Simulation summary

Calculations on Cd2TiSnO6 [R3] with hybrid DFT (HSE06) (remark: doubtful: it includes the strain energy of another functional's geometry) yield an energy of mixing from CdTiO3 and CdSnO3 in the R-3 structure of 26.09 meV/atom.